Computed values

hydroxylated monoclinic HfO2(001), with 7.6 bridging OH per nm², O atom (bonded to C) of intact adsorbed CO, coverage 0.95 per nm² by r2SCAN on r2SCAN+rVV10 geometries (remark: less sure, as electrons probably drifted into a level that the hole pulls down) → Bader charge of O with the core hole (hole charge included) -0.65 e, change in adsorbate Bader electron population from the ground state to the core-hole state (overestimates electron transfer) 0.49